DFT results

## amorphous phase of In-Ga-Zn-O with 1:2:1 cation stoichiometry, O atom (bonded to 1 In and 2 Ga at 1.85 to 2.10 Å) (the lower in coupling of 2 such), quenched, defect-free, sample ID 2
r2SCAN meta-GGA results
remark: such values missed their lab check; a learned potential made the glass
oxygen-17 quadrupolar coupling C_Q: 4.32 MHz
electric field gradient asymmetry parameter: 0.08

## α-quartz SiO2 (P3221), interstitial K, in its lowest form at each charge
HSE06 hybrid DFT results
remark: a doubtful state; depends on the cell's size; not checked against measurements
lowest diagonal component of the elastic dipole tensor in its principal axes, for charge state -1 and a Fermi level at the valence band edge (positive if it swells the crystal): 6.7 eV
intermediate principal double-force moment of the defect (elastic dipole, positive = expansive), charge -1, Fermi level at the top of the valence band: 7.9 eV
P_max(q = -1, EF = E_VBM), largest eigenvalue of the elastic dipole tensor (positive = expansion): 19.1 eV

## gaseous P(SiH3)2, name: bis(silyl)phosphorus
ωB97M-V//ωB97X-D3(BJ) results
remark: not checked against measurements
VIE: 9.03 eV
adiabatic ionization energy (AIE) including structural rearrangement of the cation: 7.33 eV
EA_vert: 2.08 eV
adiabatic electron affinity: 2.34 eV
vertical electron detachment energy of the anion: 2.57 eV

## bare Cu(111), reaction HfCpCl3 → HfCl3* + C5H5* (HfCpCl3 = trichloro(cyclopentadienyl)hafnium) at a full inhibitor layer of butanethiol (bound by BuSH → C4H9S* + ½ H2; 6.1 per nm²), 1.48 nm² cell, gas at 10 Pa
transition-state theory on r2SCAN+rVV10 results
remark: not checked against measurements; a surface atom is drawn up, over an unknown barrier; from a constrained structure, not a true saddle; its electronic state is in doubt; with estimated vibrations
log10(A / s⁻¹) for the reaction from the adsorbed state at 250 °C: 12.7
log10 of the first-order rate constant for reaction of the adsorbed species, in s⁻¹, at 250 °C: -32.8

## t-ZrO₂ (101) slab in vacuum (P42/nmc, 3 cation layers), (a, b, c) = (3.6, 3.6, 5.2) Å for indexing, 2:1 F-for-O exchange on both faces, 4 O replaced per face per 45 Å² cell
r2SCAN+rVV10 results
remark: not checked against measurements; it may have no barrier to the lower form; only metastable
γ_surf (mean of both faces, relative to the crystal and free HF and H2O at 0 K): -0.74 J/m²
E_rel w.r.t. bulk monoclinic P21/c, HF(g) and H₂O(g) at 0 K: -289.2 meV per cation
total-energy change per oxygen atom of the bare film replaced by 2 F, with uptake of HF and release of H₂O (exothermic if negative): -1.552 eV
relative energy (vs. this slab's lowest-energy structure found): 131 meV per cation
absolute electrostatic potential energy difference between the vacuum regions on either side of the slab: 0.00 eV
IP − IP_bare (each from the bulk valence band edge and averaged over both faces): 2.69 eV

## amorphous phase of In-Ga-Zn-O with 1:1:2 cation stoichiometry, O atom (neighbours Zn at 1.95 Å (which has 4 O), Zn at 2.04 Å (4 O), In at 2.05 Å (5 O), In at 2.14 Å (6 O)), quenched, defect-free, sample ID 1
r2SCAN ΔSCF results
remark: not checked against measurements; a learned potential made the glass
oxygen 1s core-level binding energy minus its mean value in the film without defects: -0.32 eV

## one Ru atom on free-standing pristine graphene
RPBE on r2SCAN+rVV10 geometries results
remark: not checked against measurements
ΔE‡ for passage through the sheet, relative to the landing site: 7.24 eV

## a free-standing (101) film of 8 cation layers cut from polar orthorhombic (Pca21) HfO2, polar axis c, with 1 × (O replaced by N on the positive face and H⁺ added on the negative face) per 36 Å² cell
r2SCAN on r2SCAN+rVV10 geometries results
remark: not checked against measurements; sensitive to the arrangement of H
vacuum level of the positively polarized surface relative to the negatively polarized surface: 0.75 eV

## a free-standing (010) film of 6 cation layers cut from non-polar orthorhombic (Pbcn) Hf0.5Zr0.5O2, indexed on a 4.9 × 5.7 × 5.2 Å cell, Hf and Zr in alternate planes, with 2 H2O taken up on each face per 26 Å² cell
r2SCAN on r2SCAN+rVV10 geometries results
remark: the same calculation in r2SCAN+rVV10 missed its lab check; it may have no barrier to the lower form; only metastable
γ_surf (mean of both faces, relative to the crystal and free H2O at 0 K): -0.11 J/m²
average adsorption energy E_ads per H₂O molecule, referenced to the clean slab (negative if favourable): -1.235 eV

## low-density a-InGaZnO₄ model with ρ = 5.53 g·cm⁻³, O atom (neighbours Ga at 1.82 Å (which has 4 O), Zn at 1.99 Å (4 O), In at 2.10 Å (5 O)), quenched, defect-free, sample ID 2
HSE06 ΔSCF on r2SCAN geometries results
remark: not checked against measurements; a learned potential made the glass
oxygen 1s core-level binding energy minus its mean value in the film without defects: -0.58 eV

## beta-silicon nitride, point defect Pt(Si), charge -1, spin 1/2, about C1 symmetry, nucleus: N with 2 Si at 1.71 to 1.72 Å and 1 Pt at 2.04 Å, 2.04 Å from the atom with the most spin
r2SCAN on HSE06 geometries results
remark: in a test radical the isotropic part was over 25% off the all-electron value
isotropic hyperfine parameter A_iso of ¹⁴N: 7.38 MHz
¹⁴N dipolar HFCC A_dip (A∥ = A_iso + 2A_dip): 1.95 MHz

## P in place of one Ta atom 0.6 Å below the N-terminated ε-TaN(10-11) surface, P relaxes off the site
r2SCAN+rVV10 on rescaled rev-vdW-DF2 geometries results
remark: the same calculation in rev-vdW-DF2 missed its lab check on pure metals
formation energy of substitutional P at the Ta site relative to PH₃(g) − 3/2 H₂(g) and Ta(s): 1.12 eV

## H-covered Si(001)-2×1, with one Ge atom just under the site, reaction GeH4(g) + H* → GeH3* + H2(g) (exchange with a surface group; the molecule's Ge atom gives one of its own H atoms to the leaving group, and takes the surface's) at a surface Si atom, 2.36 nm² cell
transition-state theory on ωB97M-V//r2SCAN+rVV10 results
remark: not checked against measurements; a lower path may exist
base-10 logarithm of the per-site rate (s⁻¹, per free site) of barrier crossing from the gas at 1 Torr and 400 °C: -10.2
base-10 logarithm of the per-site rate (s⁻¹, per free site) of barrier crossing from the gas at 1 Torr and 600 °C: -6.6
base-10 logarithm of the per-site rate (s⁻¹, per free site) of barrier crossing from the gas at 1 Torr and 800 °C: -4.4
base-10 logarithm of the per-site rate (s⁻¹, per free site) of barrier crossing from the gas at 1 Torr and 1000 °C: -2.8
log10 k_ads→TS (k in s⁻¹) at 400 °C: -2.8
log10 k_ads→TS (k in s⁻¹) at 600 °C: 0.9

## Ru(0001) with adsorbed BH₂OC(CF₃)(CHC(CF₃)(O))
detailed balance with unit sticking on rev-vdW-DF2 results
remark: this method missed its lab check on binding energies
log10 of the desorption rate constant in s⁻¹ at 200 °C: -15.5
log10 of the desorption rate constant in s⁻¹ at 300 °C: -9.4
log10 of the desorption rate constant in s⁻¹ at 400 °C: -5.2

## nickel monoaluminide (NiAl) (Pm-3m, #221), freestanding nanowire (growth direction [111], diameter 1.49 nm), 74 atoms/cell, cell formula Al₃₇Ni₃₇
PBEsol on rescaled r2SCAN geometries results
density of states at the Fermi level: 0.541 states/(eV atom)

## SrHfO₃ perovskite with 2 Y on Hf sites and 1 oxygen vacancy per 8 f.u., min-energy config. found, stress = 0, SG Pm
DD-PBE0 on r2SCAN+rVV10 geometries results
remark: not checked against measurements
theoretical band-gap energy: 4.78 eV